Task: estimate the hybrid DFT (HSE06) result for Ge₃O₄ in P2₁/c (uniaxial ε_[001] = +1.5%, ε_⊥ = 0).
Answer: theoretical E_gap 3.24 eV